DFT-PBEsol gives Ti3O (Fddd) a net spin moment of 0.00 μB/atom.
DFT (r2SCAN) gives BaIn2O4 (P21/m) a net spin moment of 0.00 μB/atom.
DFT-PBEsol predicts that NaCu3S3 (P-6m2) has a net spin moment of 0.00 μB/atom.
DFT (r2SCAN) predicts that K2TcH9 (R32) has a net spin moment of 0.00 μB/atom.